First-principles data

crystal, space group, case, theory, remark, result
Si52N56H16 model of Si-rich a-SiN:H with 13% hydrogen content, -, "one He atom, at one cell's bottleneck, in a ring of 6 Si and 4 N atoms, centred 1.85 Å from the nearest atom of the undisturbed glass, closest contact He to N 2.12 Å, at the transition state", r2SCAN+rVV10, the glass is a bond-switching model, Bader charge on He -0.05 e; maximum host-atom displacement 0.28 Å; energy cost of deforming the glass 0.24 eV
NiAl, Pm-3m, "He migration by the interstitial mechanism, at the highest saddle for diffusion in three dimensions, He next to 2 Ni and 3 Al", r²SCAN, -, Bader charge on He -0.20 e; V_Bader(He) 4.1 Å^3
cubic TiC, Fm-3m, "V_C–He complex, He coordination: 6 Ti + 12 C", r²SCAN, -, Bader charge on He -0.12 e; V_Bader(He) 5.8 Å^3
Mo3Si, Pm-3n, "He migration by the interstitial mechanism, at the highest saddle for diffusion in three dimensions, He next to 3 Mo and 1 Si", r²SCAN, -, Bader charge on He -0.17 e; V_Bader(He) 3.5 Å^3